Computed values

## ZrTa3C4 (space group Pm-3m)
GGA-PBE results
volumetric mass density: 12.20 g/cm3
average nearest-neighbour interatomic distance: 2.264 angstrom
cell parameter a: 4.529 angstrom
average distance d_avg from Ta to the 6 nearest atoms: 2.264 angstrom
average distance d_avg from Zr to the 6 nearest atoms: 2.264 angstrom